First-principles data

- ordered Ga0.8Al0.2P (I-4): GFN1-xTB (tight binding) incompressibility 69 GPa